With DFT-r2SCAN, we obtain for TiCoRuGe (space group F-43m) an average Bader charge of Ti of 1.39 e, an average Bader charge of Co of -0.23 e, an average Bader charge of Ru of -1.03 e and an average Bader charge of Ge of -0.13 e.

With DFT-r2SCAN, we obtain for MnRhPd14 (space group Amm2, no. 38) an average Bader charge of Mn of 0.97 e, an average Bader charge of Rh of -0.03 e and an average Bader charge of Pd of -0.07 e.

With DFT-r2SCAN, we obtain for AgBOF2 (space group P2_1/c, no. 14) an average Bader charge of Ag of 0.80 e, an average Bader charge of B of 2.47 e, an average Bader charge of O of -1.57 e and an average Bader charge of F of -0.85 e.

With DFT-r2SCAN, we obtain for Ni5Ir (space group Amm2, no. 38) an average Bader charge of Ni of 0.09 e and an average Bader charge of Ir of -0.44 e.

Calculations on Cu2HgSiSeS3 (space group Cm, no. 8) with DFT-r2SCAN yield an average Bader charge of Cu of 0.52 e, an average Bader charge of Hg of 0.56 e, an average Bader charge of Si of 2.50 e, an average Bader charge of Se of -0.85 e and an average Bader charge of S of -1.08 e.

With DFT-r2SCAN, we obtain for La4RhSn8 (space group Pmm2, no. 25) an average Bader charge of La of 1.42 e, an average Bader charge of Rh of -1.12 e and an average Bader charge of Sn of -0.57 e.

With r2SCAN+rVV10, we obtain for Cs2KHgCl5 (space group Cmc21) an average Bader charge of Cs of 0.86 e, an average Bader charge of K of 0.85 e, an average Bader charge of Hg of 0.91 e and an average Bader charge of Cl of -0.70 e.

Calculations on La7Pt5In6Ge3 (space group P-6, no. 174) with DFT-r2SCAN yield an average Bader charge of La of 1.50 e, an average Bader charge of Pt of -1.49 e, an average Bader charge of In of -0.10 e and an average Bader charge of Ge of -0.82 e.

Calculations on SrAu2ZnIn (space group I-4m2, no. 119) with DFT-r2SCAN yield an average Bader charge of Sr of 1.46 e, an average Bader charge of Au of -1.08 e, an average Bader charge of Zn of 0.25 e and an average Bader charge of In of 0.44 e.

Calculations on Fr3NbF8 (space group I-42m, no. 121) with DFT-r2SCAN yield an average Bader charge of Fr of 0.95 e, an average Bader charge of Nb of 3.15 e and an average Bader charge of F of -0.75 e.

Calculations on Rb2TlNiF6 (space group R-3, no. 148) with r2SCAN+U yield an average Bader charge of Rb of 0.91 e, an average Bader charge of Tl of 1.38 e, an average Bader charge of Ni of 1.48 e and an average Bader charge of F of -0.78 e.

Calculations on Ca4Ag5Ge3 (space group Cm) with DFT-r2SCAN yield an average Bader charge of Ca of 1.40 e, an average Bader charge of Ag of -0.65 e and an average Bader charge of Ge of -0.78 e.